Computed values

Q: What does HSE06 ΔSCF on r2SCAN+rVV10 geometries give for an N atom (in C7H13N2Zr; bonded to 2 C and Zr) of the adsorbed product of the step O-Zr(C5H5)(NMe2)2* + NH3 → O-Zr(C5H5)(NH2)(NMe2)* + HNMe2 (earlier: ZrCp(NMe2)3 binds at O-H and loses NMe2 as HNMe2) on hydroxylated α-cristobalite SiO2(101) (single silanols, 4.9 OH/nm²) (adsorbate coverage of 0.61 per nm²) (remark: its lab check passed, but had no case like this; the product may have lower forms)?
A: The N 1s binding energy (referenced to the vacuum level of the adsorbate-free surface, calibrated to one measured line) is 403.48 eV.

Q: What does r2SCAN ΔSCF on r2SCAN+rVV10 geometries give for a surface N atom (bonded to 3 Si, and to Al of the adsorbate; 0.1 Å below the adsorbate-free surface's top heavy atom) beside reacted AlMe2Cl (split into CH3Al (on N), CH3 (on Si) and Cl (on Si)) on bare β-Si3N4(10-10) (coverage 0.76 per nm²) (remark: its lab check passed, but had no case like this; other products may be lower)?
A: The N 1s binding energy (referenced to the vacuum level of the adsorbate-free surface, calibrated to one measured line) is 404.16 eV, the nitrogen 1s core-electron binding energy shift (ΔCEBE) from the same level in the substrate is 0.65 eV, the initial-state contribution to the N 1s core-level shift relative to the substrate peak is 0.70 eV and the core-hole screening contribution to the N 1s BE shift relative to the substrate signal is -0.05 eV.